Calculations on the reaction Ru(PhEt)* + H2 → Ru(H2)* + PhEt on amorphous WO3 with 4.1 OH per nm² (a model of tungsten's native oxide), carrying the product of Ru(PhEt)(Et-chd) → Ru(PhEt)* + Et-chd (at a gas pressure of 10 Pa, in a 1.46 nm² simulation cell) with transition-state theory on optB88-vdW//r2SCAN+rVV10 (remark: not checked against measurements; a lower path may exist; a spin crossing wasn't calculated; its electronic state is in doubt; one patch of a glass that a learned potential made; the precursor's own reaction is doubtful; the products lie above the transition state; the saddle covers only an earlier part of the step) yield an Arrhenius activation energy at 250 °C, relative to the adsorbed state of 0.47 eV, a log10 of the rate constant from the adsorbed state in s⁻¹ at 250 °C of 7.9 and a log10 of the reactive sticking coefficient at 250 °C of -18.1.

Calculations on the reaction O-H* + MoCl5 → O-MoCl4* + HCl on hydroxyl-covered wurtzite ZnO(0001) (bridging OH coverage 5.6 nm⁻²) (at a gas pressure of 10 Pa, in a 1.08 nm² simulation cell) with transition-state theory on rev-vdW-DF2//r2SCAN+rVV10 (remark: this method missed its lab check on sticking probabilities; a higher saddle may lie on the way; includes a rearrangement of the surface; the polar slab has an unscreened field; the saddle may be that of another motion; with estimated vibrations) yield a log10 of the rate constant from the adsorbed state in s⁻¹ at 250 °C of -1.6.